Compound, Functional, Remark, "Bond strength (BDE, 0 K) [eV]"
the gas-phase dissociation InHBr2 → InBr2 + H, B2GP-PLYP-D3(BJ)//ωB97X-D3(BJ), not checked against measurements, 2.65